{"compound": "reaction MoCp2Cl2* + Zn* → MoCp2Cl* + ZnCl* on Mo(110)", "method": "RPBE//rev-vdW-DF2", "remark": "the barrier may be far too high, as the path may not begin at the reactant's lowest pose; DFT didn't follow the whole path", "ΔE‡ from the separately adsorbed reactants [eV]": 1.25}
{"compound": "reaction Rh(cod)(Cp)* + H* → Rh(cod)* + CpH* on Rh(211) precovered with 11.2 H per nm²", "system": "1.78 nm² cell, cod: 1,5-cyclooctadiene", "method": "optB88-vdW//rev-vdW-DF2", "remark": "the same calculation in rev-vdW-DF2 missed its lab check on clean surfaces' barriers; an adsorbate's ring lies on the surface, and has nearly left its metal; the barrier may be too high, as the path starts above the reactants' lowest state; the barrier may be too low, as DFT didn't follow the whole path; DFT didn't follow the whole path", "ΔE‡ from the separately adsorbed reactants [eV]": 1.71}
{"compound": "surface reaction MoCl₄* + Si* → MoCl₃* + SiCl* on tetragonal MoSi₂(110) with a mixed Mo/Si surface termination", "method": "RPBE//rev-vdW-DF2", "ΔE‡ from the separately adsorbed reactants [eV]": 1.12}
{"compound": "the reaction CH3C(CH)O* + O* → CH3C(C)O* + OH* on Pt(111)", "method": "optB88-vdW//rev-vdW-DF2", "remark": "the same calculation in rev-vdW-DF2 missed its lab check; a lower path, on which other bonds change too, may exist", "ΔE‡ from the separately adsorbed reactants [eV]": 1.45}
{"compound": "the reaction ZrF4* + AlI2* → AlFI2* + ZrF3* on Al-terminated D023-ZrAl3(110)", "method": "RPBE//rev-vdW-DF2", "ΔE‡ from the separately adsorbed reactants [eV]": 0.63}
{"compound": "conversion of adsorbed CHCHO and adsorbed oxygen into adsorbed CHCO and adsorbed OH on Ir(100)", "method": "rev-vdW-DF2", "remark": "this method missed its lab check; a much lower path may exist", "ΔE‡ from the separately adsorbed reactants [eV]": 1.46}
{"compound": "oxygen-assisted abstraction CH₃OH* + O* → CH₃O* + OH* on Ru(0001) precovered with 9.8 O per nm²", "system": "1.02 nm² of surface per periodic cell", "method": "rev-vdW-DF2", "remark": "this method missed its lab check on clean surfaces' barriers", "ΔE‡ from the separately adsorbed reactants [eV]": 0.39, "activation energy of the reverse reaction from the separately adsorbed products [eV]": 0.12, "change in apparent activation energy relative to the clean surface, both measured from the gas phase [eV]": 0.44}
{"compound": "reaction AlH₂* + NiCl₂* → AlH₂Cl* + NiCl* on the Al-terminated NiAl(100) surface", "method": "optB88-vdW//rev-vdW-DF2", "remark": "the same calculation in rev-vdW-DF2 missed its lab check", "ΔE‡ from the separately adsorbed reactants [eV]": 0.46}